First-principles data

[GGA-PBEsol] monoclinic AlIn2P3 [Cm, monoclinic]: mean distance from the P site to its first shell of neighbours = 2.482 Å
[r2SCAN+D3(BJ)] C14H10P2 [P21/c]: mean distance from the P site to its first shell of neighbours = 1.411 Å
[r2SCAN+D3(BJ)] orthorhombic Al2As3N3P4 [Amm2, orthorhombic] (remark: doubtful: a label or description may not fit the structure that was computed): mean distance from the P site to its first shell of neighbours = 2.036 Å
[r²SCAN] HfZr2PdNi3P4 [Pm]: mean distance from the P site to its first shell of neighbours = 2.521 Å